Q: What does r2SCAN+rVV10 with HSE06 band edges give for a Fm-3m ThN(111)/R-3m Al4C3(0001) stack (remark: this method failed a lab check: a barrier's change between two metals on one substrate)?
A: The E_c − E_F at the interface is 0.41 eV and the E_F − E_v at the interface is 1.73 eV.

Q: What does r²SCAN give for the ScCu2Ga/GaN(000-1) contact?
A: The energy per unit interface area is -0.05 J/m^2.

Q: What does r2SCAN+rVV10 with HSE06 band edges give for a Fm-3m PbF2(110)/P4/nmm CaHI(001) heterostructure?
A: The barrier height for holes going from PbF2 to CaHI is -0.66 eV.

Q: What does dielectric-dependent PBE0 give for a GaP channel with a Pr2Si2O7 dielectric (remark: a learned potential made the glass; this method failed its lab check; 4f levels left out)?
A: The calculated band gap of the dielectric is 6.764 eV.

Q: What does r2SCAN+rVV10 with HSE06 band edges give for a R-3m RbTmO2(10-14)/P42/mnm RuIn3(100) heterostructure (remark: 4f levels left out)?
A: The barrier height for holes going from RbTmO2 to RuIn3 is -2.57 eV and the barrier height for electrons going from RuIn3 to RbTmO2 is 1.99 eV.

Task: estimate the a dielectric-dependent hybrid + spin-orbit coupling result for the Bi0.5La0.5ScO3/SrHfO3 heterojunction, pseudomorphic on CaZrO3(001).
Answer: barrier height for holes going from Bi0.5La0.5ScO3 to SrHfO3 1.313 eV, calculated E_g(Bi0.5La0.5ScO3) 3.826 eV and calculated E_g(SrHfO3) 6.328 eV

Q: What does r2SCAN with hybrid band edges give for a 4H-SiC channel with a Ga2Sn2O7 dielectric (remark: a learned potential made the glass)?
A: The barrier height for holes going from 4H-SiC to Ga2Sn2O7 is 2.093 eV.

Q: What does r2SCAN with HSE06 band edges give for the ScNi/N-terminated diamond(110) contact (remark: this method failed its lab check)?
A: The E_c − E_F at the interface is 1.19 eV and the E_F − E_v at the interface is 4.10 eV.

Q: What does r2SCAN+rVV10 with HSE06 band edges give for R3m MoS2(0001) on F-43m AlSb(111)B?
A: The barrier height for holes going from MoS2 to AlSb is -0.76 eV and the barrier height for electrons going from AlSb to MoS2 is -0.90 eV.

Q: What does r2SCAN+rVV10 give for a F-43m ZnSe(110)/P-4m2 AlInP2(100) [zincblende (110)] heterostructure (remark: not checked against measurements)?
A: The barrier height for holes going from ZnSe to AlInP2 is -0.30 eV and the barrier height for electrons going from AlInP2 to ZnSe is -0.33 eV.

Q: What does r²SCAN give for the Si0.75Ge0.25/Si(001) heterojunction with Te on an interfacial Ge or Si site (0.84×10¹⁴ per cm²) (remark: the alloy is an ordered stand-in)?
A: The segregation energy relative to bulk silicon is 0.00 eV and the segregation energy E_seg from the Si0.75Ge0.25 interior is 0.10 eV.

Q: What does r²SCAN give for AuIn2 on diamond(110)?
A: The energy per unit interface area is 4.30 J/m^2.

Q: What does r2SCAN+rVV10 with HSE06 band edges give for a Fm-3m NbC(100)/Pnma GdScO3(001) stack (remark: this method failed a lab check: a barrier's change between two metals on one substrate; 4f levels left out)?
A: The E_c − E_F at the interface is 2.73 eV and the E_F − E_v at the interface is 3.55 eV.

Task: estimate the r2SCAN with HSE06 band edges result for crystalline Ru on amorphous HfO2 with 4.5 O/nm² between them (remark: a learned potential made the glass; doubtful).
Answer: E_F − E_v at the interface 2.886 eV

Q: What does r2SCAN+rVV10 give for W(110) on RuB2(110) (ruthenium diboride structure) (remark: this method failed its lab check)?
A: The ideal work of separation is 5.36 J/m^2, the work of adhesion W_ad (at most 2γ_metal) is 5.36 J/m^2 and the Young–Dupré contact angle is 68 deg.

Q: What does r2SCAN+rVV10 with HSE06 band edges give for a P21/c Ba2TiO4(010)/Fm-3m HfO2(111) heterostructure?
A: The barrier height for holes going from Ba2TiO4 to HfO2 is 0.73 eV and the barrier height for electrons going from HfO2 to Ba2TiO4 is 1.06 eV.

Task: estimate the r2SCAN with HSE06 band edges result for the YAs/SiGe(110) contact (remark: this method failed its lab check).
Answer: E_c − E_F at the interface 0.62 eV and E_F − E_v at the interface 0.41 eV

Task: estimate the HSE06 + spin-orbit coupling result for the AlSb0.25As0.75/AlSb0.375As0.625 heterojunction, pseudomorphic on InP(001).
Answer: barrier height for electrons going from AlSb0.25As0.75 to AlSb0.375As0.625 0.111 eV, barrier height for holes going from AlSb0.25As0.75 to AlSb0.375As0.625 -0.089 eV, calculated E_g(AlSb0.25As0.75) 1.500 eV and calculated E_g(AlSb0.375As0.625) 1.523 eV

Task: estimate the r2SCAN+rVV10 result for the P-3m1 Ta2C(0001)/R3m InSe(0001) interface.
Answer: minimum atom–atom distance between film and substrate 2.52 Å and interface dipole Δ -0.06 eV

Task: estimate the r2SCAN+rVV10 result for the I-42d CuGaSe2(110)/F-43m CuBr(110) interface.
Answer: work of separation W_sep 0.66 J/m^2, d_min across the interface 2.32 Å and interface dipole Δ -0.04 eV

Task: estimate the r2SCAN+rVV10 result for the Fm-3m HoS(100)/Cmcm TiSi2(010) interface.
Answer: minimum atom–atom distance between film and substrate 2.81 Å and ΔΦ (HoS relative to TiSi2) -2.93 eV

Task: estimate the r2SCAN+rVV10 result for the R-3m Pt2Te3(0001)/P-3m1 La2O2S(0001) interface.
Answer: minimum atom–atom distance between film and substrate 3.34 Å and interface dipole Δ 0.44 eV

Q: What does r²SCAN give for the NiSi/Ge(110) contact?
A: The energy per unit interface area is 1.06 J/m^2.

Task: estimate the r2SCAN+rVV10 with HSE06 band edges result for Ag(001) on Zr-ended SrZrO3(101) (orthorhombic perovskite structure).
Answer: E_c − E_F at the interface 1.78 eV

Task: estimate the dielectric-dependent PBE0 result for a GaP channel with a Sr0.9Nb0.1O1.15 dielectric (remark: a learned potential made the glass; this method failed its lab check).
Answer: calculated band gap of the dielectric 4.404 eV

Task: estimate the r2SCAN+rVV10 result for Pm-3m SrMnO3(110) on F-43m AlSb(110).
Answer: ideal work of separation 2.10 J/m^2, minimum atom–atom distance between film and substrate 1.72 Å and interface dipole Δ 0.67 eV

Task: estimate the r2SCAN+rVV10 result for the Im-3m Fe(110)/F-43m GaP(110) interface.
Answer: minimum atom–atom distance between film and substrate 2.27 Å and interface dipole Δ 0.67 eV

Q: What does r2SCAN+rVV10 give for P42/mnm IrO2(110) on P-3m1 ZrS2(0001) (remark: this method failed a lab check: work of separation)?
A: The ideal work of separation is 0.71 J/m^2.

Task: estimate the r²SCAN result for Sc on amorphous Al2O3 (remark: a learned potential made the glass; this method failed a lab check: effective work function on HfO₂).
Answer: effective metal work function 3.466 eV

Task: estimate the r2SCAN+rVV10 with HSE06 band edges result for a P-6m2 MoP(10-11)/R-3m RbPrSe2(10-14) stack (remark: this method failed a lab check: a barrier's change between two metals on one substrate; 4f levels left out).
Answer: E_c − E_F at the interface 0.68 eV and E_F − E_v at the interface 1.84 eV

Q: What does r2SCAN+rVV10 with HSE06 band edges give for a P-421m BaSe3(100)/P63/mmc CaIn2P2(0001) heterostructure?
A: The barrier height for holes going from BaSe3 to CaIn2P2 is -1.72 eV and the barrier height for electrons going from CaIn2P2 to BaSe3 is -1.00 eV.

Q: What does r2SCAN+rVV10 with HSE06 band edges give for Fm-3m LaN(100) on P4/nmm SnO(001)?
A: The barrier height for holes going from LaN to SnO is 0.00 eV and the barrier height for electrons going from SnO to LaN is 0.40 eV.